Computed values

With hybrid DFT (HSE06), we obtain for the (100) facet of rubidium titanium fluoride (Rb2TiF5) in Immm (film 10.0 angstroms in thickness) an ionisation energy of 3.31 eV.
With PBEsol+SOC, we obtain for the (10-10) surface of Ba2PrSbO6 in R-3 (3.5 Å film) an ionisation energy of 3.37 eV.
Calculations on a neutral Se vacancy (next to 3 Ga) in a sheet of InGa3Se3S (calculated in a cell of 48 atoms) with HISS (remark: doubtful) yield an ionisation energy of 6.15 eV.
Calculations on the (11-20) surface of wurtzite AlP in P63mc (15.4 Å film) with revTPSS yield an ionisation energy of 5.71 eV.
With DFT (LDA), we obtain for the (001) facet of beta-KBH4 (film 13.0 angstroms in thickness) an ionisation energy of 6.68 eV.
With HISS, we obtain for the (11-20) facet of CdZn4S2Se3 in R3m (film 4.0 angstroms in thickness) an ionisation energy of 6.89 eV.
Calculations on the (100) facet of CaAgAsO4 in I-4 (film 13.9 angstroms in thickness) with DFT-PBEsol yield an ionisation energy of 5.71 eV.
Calculations on the (110) facet of rubidium silver telluride (RbAg3Te2) in C2/m (film 13.0 angstroms in thickness) with HISS+SOC yield an ionisation energy of 4.48 eV.
With HISS, we obtain for the (010) facet of gallium tantalum oxide (GaTaO4) in Pbcn (film 17.4 angstroms in thickness) an ionisation energy of 8.84 eV.
Calculations on the (100) facet of CsTaSBr4 in C2 (film 16.9 angstroms in thickness) with vdW-DF-cx yield an ionisation energy of 6.53 eV.
With DFT-PBEsol, we obtain for the (10-10) surface of UBi2O6 in P-3m1 (10.0 Å film) an ionisation energy of 6.13 eV.
With DFT-PBEsol, we obtain for the (10-10) facet of Ge5Si in P-62m (d_slab = 11.9 Å, hydrogen termination) an ionisation energy of 4.35 eV.
With TM, we obtain for the (110) facet of lead cadmium sulfide (Pb4CdS5) in I4 (film 19.4 angstroms in thickness) an ionisation energy of 4.51 eV.
Calculations on the (010) facet of barium platinum sulfide (Ba6PtS5) in C2/m (film 6.7 angstroms in thickness) with DFT (r2SCAN) yield an ionisation energy of 3.65 eV.
With N12-SX, we obtain for the (11-20) surface of Ca2Cu2PAs in P-6m2 (4.1 Å film) an ionisation energy of 4.05 eV.
Calculations on the (110) facet of yttrium scandium indium nitride (Y2ScInN4) in Pmm2 (film 8.4 angstroms in thickness) with vdW-DF3-opt2 yield an ionisation energy of 3.64 eV.